Computed values

Q: What does PBE+D3(BJ) give for tetragonal WS₃ (tungsten trisulphide) (P4/ncc, tetragonal)?
A: The total-energy difference E − E_P4/nmm is -286.0 meV/atom.